## aqueous equilibrium [In(H2O)6]³⁺ + C6H4N3⁻ ⇌ [In(C6H4N3)(H2O)6]²⁺, ligand, in any protonation state: benzotriazole
LC-ωPBE-D3(BJ)/SMD//B3LYP-D4 with no outer waters results
remark: the same calculation in ωB97M-V/SMD missed its lab check; the method's mean absolute error on like measurements is 8.8 log units
log10 of the binding constant at 25 °C: 9.3

## Gd-doped wurtzite AlN with Gd on 16.7% of cation sites, (0001) film, -2% epitaxial strain, one Al40Gd8N48 SQS supercell
LDA results
remark: not checked against measurements
longitudinal sound speed along c at open circuit: 8.54 km/s

## amorphous HfO2 with 6.7 OH/nm², HfI4 adsorbed on a full inhibitor layer of bis(dimethylamino)dimethylsilane (bound by SiMe2(NMe2)2 + H* → SiC4H12N* + C2H7N; 1.7 per nm²), less one molecule per cell,, surface cell area 1.19 nm²
HSE06-D3(BJ)//r2SCAN+rVV10 results
remark: not checked against measurements; one patch of a glass that a learned potential made
molecular adsorption energy (negative if bound): -1.91 eV

## fluorite-type CoSi2 (space group Fm-3m), Al migration by the vacancy mechanism, path: the lowest for long-range travel, on Co's site, paired with a vacancy of Co
r2SCAN results
remark: a rival form or path lies close; not checked against measurements
lowest principal value of the saddle's elastic dipole less the ground state's orientation average (positive if it expands the crystal): 2.1 eV
middle principal value of the saddle's elastic dipole less the ground state's orientation average (positive if it expands the crystal): 6.3 eV
highest principal value of the saddle's elastic dipole less the ground state's orientation average (positive if it expands the crystal): 9.5 eV

## Al(N(CH3)2)2Br/Al3Ti(110) (Al-terminated)
optB88-vdW//rev-vdW-DF2 results
remark: the same calculation in rev-vdW-DF2 missed its lab check on binding energies
harmonic free energy of adsorption at 10 Pa (200 °C): -1.30 eV
harmonic free energy of adsorption at 10 Pa (300 °C): -0.98 eV
harmonic free energy of adsorption at 10 Pa (400 °C): -0.66 eV

## interstitial F at the metastable form of the coincidence interface of tetragonal MoSi2(110) with O-terminated α-quartz SiO2(0001), most stable site, solute coverage 1 atom per 1.59 nm², 9:7 coincidence cell, 19° rotation, SiO2 strained 4.4% and 4%
r2SCAN results
remark: an idealized interface, with no sites tried inside the SiO2; the partner has distorted; the clean interface may be only metastable; the host has moments that may be an artifact
shortest F-Si distance from the solute: 1.72 Å
shortest F-Mo distance from the solute: 2.25 Å
Bader charge of the F solute: -0.88 e
Voronoi volume of the F solute: 15.2 Å³

## Cu3Al (space group Pmmn), point defect Al_Cu, mult. 2, site sym. mm2, cell with a < b
RPBE + dilute-defect thermodynamics with r2SCAN vibrations results
remark: not checked against measurements
log10 of the equilibrium concentration per lattice site at 400 °C (stoichiometric crystal): -3.3
log10 of the equilibrium concentration per lattice site at 400 °C (0.2 at.% excess Al): -3.1
log10 of the equilibrium concentration per lattice site at 400 °C (0.2 at.% excess Cu): -3.5

## otherwise H-covered Si(001)-2×1, reaction Si2H6(g) → SiH3* + SiH3* (dissociative adsorption) at the two atoms of one dimer (bare Ge and bare Ge), 2.36 nm² cell
RPBE//r2SCAN+rVV10 results
remark: not checked against measurements
adsorption energy before reaction (negative if bound): 0.17 eV
reaction energy (from the separated reactants to the product): -1.33 eV

## gas-phase reaction AsMe2(tBu) → AsMe2 + tBu
a collision-limit estimate on r2SCAN-D4//PBE0-D3(BJ) results
remark: not checked against measurements
log10 of an upper bound on the high-pressure rate constant in s⁻¹ (200 °C): -2.9
log10 of an upper bound on the high-pressure rate constant in s⁻¹ (300 °C): 1.1
log10 of an upper bound on the high-pressure rate constant in s⁻¹ (400 °C): 3.9

## amorphous SiO2 with 4.1 OH/nm², reaction Mo(CO)6 → Mo(CO)5* + CO at a full inhibitor layer of benzotriazole (bound by benzotriazole + OH* → C6H4N3* + H2O; 2.1 per nm²), A = 1.45 nm², P = 10 Pa
transition-state theory on rev-vdW-DF2//r2SCAN+rVV10 results
remark: not checked against measurements; one patch of a glass that a learned potential made; the slab has a lower form; with estimated vibrations
Arrhenius activation energy of the reaction from the adsorbed state (250 °C): 1.42 eV
log10 of the rate constant of the reaction from the adsorbed state in s⁻¹ (250 °C): -1.5
log10 of the reverse rate constant in s⁻¹ (250 °C): 8.0
Arrhenius activation energy of desorption of the gaseous product (250 °C): 0.11 eV
log10 of the rate constant of desorption of the gaseous product in s⁻¹ (250 °C): 12.5
log10 of the reaction probability per collision (250 °C): -13.4

## hafnium nitride (space group Fm-3m), F_i migration, P_HF = P_H2 = 1 bar, hypothetical dilute solution with compound formation suppressed
RPBE + harmonic transition-state theory on rescaled r2SCAN geometries and vibrations results
remark: not checked against measurements
log10 of the permeability in atoms/(m s) (100 °C): -49.7
log10 of the permeability in atoms/(m s) (400 °C): -19.7
log10 of the permeability in atoms/(m s) (800 °C): -5.8

## gallium arsenide (space group F-43m), Sc substituting for Ga at the (110) antiphase boundary, after in-plane rigid-body translation from the ideal configuration, in the 0 charge state
HSE06 on r2SCAN geometries (VASP) results
remark: not checked against measurements; the reference site may not be converged
segregation energy (on the site nearest the fault plane, negative if bound): 0.769 eV
segregation energy (on the lowest site near the fault, negative if bound): -0.100 eV

## MoO2 adsorbed on Mo/N-terminated β-Mo2N(001)
RPBE//rev-vdW-DF2 results
remark: the same calculation in rev-vdW-DF2 missed its lab check
adsorption energy (negative if bound): -4.95 eV
formation energy (against Mo(s), H2O(g) and H2(g)): -1.37 eV

## Ge–H bond rupture in aqueous medium with F⁻ as the etching species (SiGe represented by the cluster Ge(SiH3)3–H), 3 extra explicit H2O, [etchant] = 1 M, direct route, no adduct
ωB97M-V/C-PCM//B3LYP-D4 results
remark: this method missed its lab check; the change with temperature is unreliable; a lower path may exist; ωB97M-V's barriers for Ge and SiGe are far above those from measured etch rates
log10 of the Eyring rate per bond in s⁻¹ (80 °C, 1 mol/L of etchant): -15.6

## iridium (space group Fm-3m), oxygen atoms inserted at random interstitial positions, N_defects/N_sites = 5.8/100
PBEsol results
root-mean-square displacement of the atoms from their lattice sites: 0.15 Å
largest principal strain against the perfect crystal at equal volume (in any cell, uncertain by up to 2 points): 0.2 %
mean number of Ir neighbors of an interstitial: 4

## amorphous InGaZnO4, reaction Ga-O + HF → Ga-F + H-O of one molecule with one Ga-O bond, at one 1.92 Å bond picked as typical, with the attacked Ga bonded to 5 O, and the leaving O to 1 Ga, 2 Zn and 1 In at angles of 102°, 105° and 109° to the bond
r2SCAN+rVV10 results
remark: this method missed its lab check on reaction energies; a learned potential made the glass; other bonds change too; the search is unsure in glasses with a metal; the molecule falls apart with no barrier; the attacked bond doesn't fully break; includes a lasting rearrangement of the glass
free energy of reaction (each gas at 1 bar, 25 °C): -0.31 eV
free energy of reaction (each gas at 1 bar, 400 °C): 0.27 eV
free energy of reaction (each gas at 1 bar, 900 °C): 1.02 eV

## clean ruthenium (0001) versus OH-terminated amorphous SiO2 (4.1 OH/nm²), initial uptake of AlCl3 after the inhibitor (dimethylamino)trimethylsilane (100 Pa; a full layer wherever it stays), at 10 Pa precursor
transition-state theory on rev-vdW-DF2//r2SCAN+rVV10 (no better than guessing on published processes) results
remark: this method missed its lab check on sticking probabilities; first steps on ideal surfaces, not a film's selectivity; one patch of a glass that a learned potential made; the limits are for a further step that takes 1 s or no time; the reference surface relaxed to a lower form; the slab has a lower form; this approach missed its lab check on selectivity; uptake on Ru(0001) is rough; uptake on SiO2 may be too high
lower limit of log10 of the uptake rate on Ru(0001) over that on SiO2 (150 °C): 2.1
upper limit of log10 of the uptake rate on Ru(0001) over that on SiO2 (150 °C): 11.1

## silver–tellurium neutral-atom pair in isolation, lowest-energy electronic solution found, classical scattering integral over the repulsive part of the pair potential, energy as ECM
scalar-relativistic Hartree-Fock results
remark: not checked against measurements
momentum-transfer cross section (at 100 eV): 5.45 Å²
momentum-transfer cross section (at 300 eV): 3.59 Å²
momentum-transfer cross section (at 1000 eV): 2.02 Å²
momentum-transfer cross section (at 3000 eV): 1.10 Å²

## 4H-SiC (P63mc) with Sb on 1.56% of the C sites (7.6×10²⁰ cm⁻³), periodic array of neutral dopants, site beside 4 Si (hexagonal), at the undoped r2SCAN lattice, site symmetry 3m, no spin-orbit coupling
HSE06 on r2SCAN geometries results
remark: not checked against measurements
theoretical band gap of the undoped host: 3.136 eV

## hydroxyl-covered monoclinic ZrO2(-111) with a bridging OH density of 4.5 × 10¹⁴ cm⁻², C atom (in C7H11HfN; bonded to 3 H and N; one of 2 alike) of the adsorbed product of the step O-H* + O-Hf(C5H5)(NMe2)2* → (O)2Hf(C5H5)(NMe2)* + HNMe2 (earlier: HfCp(NMe2)3 binds at O-H and loses NMe2 as HNMe2), adsorbed at a surface density of 0.75 × 10¹⁴ per cm²
r2SCAN on r2SCAN+rVV10 geometries results
remark: the product may have lower forms
Bader charge of C (ground state): 0.34 e
Bader charge of C (with the core hole, counting its charge): -0.78 e
adsorbate's gain of Bader electrons with the core hole (which overstates the charge transfer): 0.16
range of the initial-state C 1s shifts over the like atoms (highest less lowest): 0.19 eV

## CaF2 (space group Fm-3m), interstitial H, charge -1, atom: F with 4 Ca at 2.25 to 2.34 Å, 2.5 Å from the defect
r2SCAN results
Bader charge of F (ground state): -0.85 e
change in the Bader charge of F (from the perfect crystal): 0.00 e

## •C≡C3 dangling-bond defect centered on a top-layer Si site near the SiO2/4H-SiC{0001} interface (model 4), 0.9 Å into the 4H-SiC from interface 1, the Si face, (0001), of 4H-SiC against SiO2, total charge 0, reaction: C• + HCl → C-Cl + H
r2SCAN results
remark: one path at one site in one model; only H's modes are counted; not checked against measurements
zero-point correction to the forward barrier (with hydrogen): -0.171 eV
zero-point correction to the forward barrier (with deuterium): -0.121 eV
zero-point correction to the reverse barrier (with hydrogen): -0.007 eV
zero-point correction to the reverse barrier (with deuterium): -0.005 eV
zero-point correction to the reaction energy (with hydrogen): -0.164 eV
zero-point correction to the reaction energy (with deuterium): -0.116 eV

## rhombohedral yttrium oxyfluoride, point defect Na_i
HSE06 results
remark: this charge state isn't settled
distance from the Na atom to its nearest neighbour, F (charge -1): 2.25 Å

## oxygen vacancy in amorphous In–Zn–O (In:Zn = 1:2), Fermi energy at EC, chemical potential set by ½O2
HSE06 results
remark: a learned potential made the glass; not checked against measurements; some of its traps are shallow in r2SCAN, and may ionise in a larger cell
standard deviation over sites of the formation energy (charge 0): 0.34 eV